Computed values

RPBE//rev-vdW-DF2 gives the reaction Co(tmeda)Cl2* → Co(CH3N(CH2)CH2CH2N(CH3)CH3)Cl2* + H* on Co/Si-terminated CoSi(100) precovered with 5.1 CH3 per nm² (1.56 nm² cell, tmeda: tetramethylethylenediamine) (remark: the barrier may be too low, as DFT didn't follow the whole path) an apparent activation barrier, referenced to the gas-phase reactant of 2.05 eV.
r²SCAN gives the 4H polytype of SiC (P6₃mc) with oxygen substituted for 2.78% of its silicon atoms (1.3×10²¹ dopants per cm³) (periodic array of neutral dopants, site beside 4 C (hexagonal), at the undoped r2SCAN lattice, second-lowest competing form, site symmetry m) (remark: not checked against measurements) an energy relative to the preferred form with site symmetry m of 0.04 eV, an average O nearest-neighbor distance of 2.005 Å, a d_min(O–NN) of 1.560 Å, a maximum O–ligand bond length of 2.469 Å, an O displacement from the substitutional site of 0.46 Å and a total spin moment per impurity of 2 μB.
PBEsol ΔSCF on r²SCAN+rVV10 geometries predicts that a surface Si atom (bonded to H, Si and Ge, and to C of the adsorbate; 0.1 Å above the adsorbate-free surface's top heavy atom) beside reacted ZnMe2 (split into CH3Zn (on Ge) and CH3 (on Si)) on Si0.5Ge0.5(100)-(2×1), with one H on each dimer atom (coverage 0.82 per nm²) (remark: its lab check passed, but had no case like this; one random arrangement of the alloy; other products may be lower) has a Si 2p3/2 core-level binding energy (CLBE, from the surface's pre-adsorption vacuum level, aligned to one measured peak) of 104.40 eV and a ΔEB(Si 2p3/2) relative to the substrate line of 0.32 eV.
rev-vdW-DF2 predicts that the reaction (CH3)2NNH2* → CH3N(CH2)NH2* + H* on Rh(111) precovered with 7.9 NH per nm² (1.01 nm² cell) (remark: this method missed its lab check on clean surfaces' barriers; the barrier may be too high, as the path starts above the reactants' lowest state; it binds differently on the clean surface) has a ΔΔE_TS (covered − clean, each vs. gas phase) of 1.68 eV.